Calculated properties

[r2SCAN with spin–orbit coupling] Mn₅Se₈ (space group #164): magnetocrystalline anisotropy K = 0.083 MJ/m³, MCA energy = 0.029 meV per magnetic atom, anisotropy field Ba = 0.26 T, magnetic hardness parameter κ = 0.41, theoretical limit of the magnetic energy product (BH)_max = 110 kJ/m³
[r2SCAN with spin–orbit coupling] WCo₃ (space group #59): magnetocrystalline anisotropy K = 2.14 MJ/m³, MCA energy = 0.21 meV per magnetic atom
[r2SCAN with spin–orbit coupling] V₂Au (space group #12): magnetocrystalline anisotropy K = 1.39 MJ/m³, MCA energy = 0.39 meV per magnetic atom
[r2SCAN with spin–orbit coupling] MnTiO₄ (space group #13): magnetocrystalline anisotropy K = 0.024 MJ/m³, MCA energy = 0.0088 meV per magnetic atom
[r2SCAN with spin–orbit coupling] Mn₄Pt₁₅Sn (space group #123): magnetocrystalline anisotropy K = 0.98 MJ/m³, MCA energy = 0.47 meV per magnetic atom, anisotropy field Ba = 3.4 T, magnetic hardness parameter κ = 1.54, theoretical limit of the magnetic energy product (BH)_max = 104 kJ/m³
[r2SCAN with spin–orbit coupling] VWPt4 (space group P4/mmm): magnetocrystalline anisotropy K = -1.22 MJ/m³, MCA energy = -0.68 meV per magnetic atom
[r2SCAN with spin–orbit coupling] TaFe₂Pd₈ (space group #12): magnetocrystalline anisotropy K = 0.095 MJ/m³, MCA energy = 0.048 meV per magnetic atom, anisotropy field Ba = 0.44 T, magnetic hardness parameter κ = 0.63, theoretical limit of the magnetic energy product (BH)_max = 59 kJ/m³
[r2SCAN with spin–orbit coupling] Fe2Pd3Pt (space group Cmmm): magnetocrystalline anisotropy K = 1.47 MJ/m³, MCA energy = 0.39 meV per magnetic atom, anisotropy field Ba = 3.4 T, magnetic hardness parameter κ = 1.25, theoretical limit of the magnetic energy product (BH)_max = 234 kJ/m³
[r2SCAN with spin–orbit coupling] ZrVSn (space group #129): magnetocrystalline anisotropy K = 0.27 MJ/m³
[r2SCAN with spin–orbit coupling] MnFeGa (space group #62): magnetocrystalline anisotropy K = 0.14 MJ/m³, MCA energy = 0.018 meV per magnetic atom
[r2SCAN with spin–orbit coupling] FePd₆Cu₅ (space group #65): magnetocrystalline anisotropy K = 0.088 MJ/m³, MCA energy = 0.088 meV per magnetic atom, anisotropy field Ba = 0.69 T, magnetic hardness parameter κ = 1.04, theoretical limit of the magnetic energy product (BH)_max = 21 kJ/m³
[r2SCAN with spin–orbit coupling] Co₂PdPtSi₂ (space group #99): magnetocrystalline anisotropy K = -0.11 MJ/m³, MCA energy = -0.025 meV per magnetic atom
[r2SCAN with spin–orbit coupling] HfVGa (space group #74): magnetocrystalline anisotropy K = 0.99 MJ/m³, MCA energy = 0.31 meV per magnetic atom
[r2SCAN with spin–orbit coupling] FeBO3 (space group P63/mmc): magnetocrystalline anisotropy K = 0.036 MJ/m³, MCA energy = 0.013 meV per magnetic atom
[r2SCAN with spin–orbit coupling] ScVO3 (space group R-3): magnetocrystalline anisotropy K = -0.35 MJ/m³, MCA energy = -0.12 meV per magnetic atom
[r2SCAN with spin–orbit coupling] FePd₆Pt₂ (space group #136): magnetocrystalline anisotropy K = -1.07 MJ/m³, MCA energy = -0.89 meV per magnetic atom
[r2SCAN with spin–orbit coupling] La₃Ga₂CrO₉ (space group #164): magnetocrystalline anisotropy K = 0.0023 MJ/m³, MCA energy = 0.0025 meV per magnetic atom
[r2SCAN with spin–orbit coupling] pyrochlore Cd₂Ru₂O₇: magnetocrystalline anisotropy K = 0.077 MJ/m³, MCA energy = 0.031 meV per magnetic atom
[r2SCAN with spin–orbit coupling] Ti₅Co₆Al (space group #71): magnetocrystalline anisotropy K = 0.025 MJ/m³, MCA energy = 0.0040 meV per magnetic atom, anisotropy field Ba = 0.17 T, magnetic hardness parameter κ = 0.49, theoretical limit of the magnetic energy product (BH)_max = 26 kJ/m³
[r2SCAN with spin–orbit coupling] NbNi8 (space group I4/mmm): magnetocrystalline anisotropy K = 0.14 MJ/m³, MCA energy = 0.011 meV per magnetic atom, anisotropy field Ba = 1.2 T, magnetic hardness parameter κ = 1.40, theoretical limit of the magnetic energy product (BH)_max = 18 kJ/m³
[r2SCAN with spin–orbit coupling] Li₃Mn₂ZrSe₆ (space group #12): magnetocrystalline anisotropy K = 0.10 MJ/m³, MCA energy = 0.078 meV per magnetic atom, anisotropy field Ba = 0.60 T, magnetic hardness parameter κ = 0.83, theoretical limit of the magnetic energy product (BH)_max = 38 kJ/m³
[r2SCAN with spin–orbit coupling] TiFeGe (space group #62): magnetocrystalline anisotropy K = 0.29 MJ/m³, MCA energy = 0.079 meV per magnetic atom, anisotropy field Ba = 1.3 T, magnetic hardness parameter κ = 1.10, theoretical limit of the magnetic energy product (BH)_max = 60 kJ/m³
[r2SCAN with spin–orbit coupling] Na3Cu2IrO6 (space group C2/m): magnetocrystalline anisotropy K = 12.8 MJ/m³, MCA energy = 3.5 meV per magnetic atom
[r2SCAN with spin–orbit coupling] MnRhIr₂ (space group #123): magnetocrystalline anisotropy K = 2.83 MJ/m³, MCA energy = 0.98 meV per magnetic atom
[r2SCAN with spin–orbit coupling] Ta₂Fe₃Sn (space group #194): magnetocrystalline anisotropy K = 1.40 MJ/m³, MCA energy = 0.26 meV per magnetic atom
[r2SCAN with spin–orbit coupling] Bi₂ZnCrO₆ (space group #8): magnetocrystalline anisotropy K = 0.042 MJ/m³, MCA energy = 0.034 meV per magnetic atom
[r2SCAN with spin–orbit coupling] V₆CrFe (space group #65): magnetocrystalline anisotropy K = 0.045 MJ/m³, MCA energy = 0.0072 meV per magnetic atom
[r2SCAN with spin–orbit coupling] Fe4Co (space group C2/m): magnetocrystalline anisotropy K = 0.0044 MJ/m³, MCA energy = 0.0003 meV per magnetic atom
[r2SCAN with spin–orbit coupling] Zr2TaFe (space group P4mm): magnetocrystalline anisotropy K = 0.60 MJ/m³, MCA energy = 0.28 meV per magnetic atom, anisotropy field Ba = 7.4 T, magnetic hardness parameter κ = 4.28, theoretical limit of the magnetic energy product (BH)_max = 8 kJ/m³
[r2SCAN with spin–orbit coupling] AgCrTiS₄ (space group #10): magnetocrystalline anisotropy K = 0.010 MJ/m³, MCA energy = 0.0084 meV per magnetic atom
[r2SCAN with spin–orbit coupling] MnRu₄Al₃ (space group #123): magnetocrystalline anisotropy K = 0.077 MJ/m³, MCA energy = 0.051 meV per magnetic atom
[r2SCAN with spin–orbit coupling] V₂NiGa (space group #123): magnetocrystalline anisotropy K = 0.17 MJ/m³, MCA energy = 0.027 meV per magnetic atom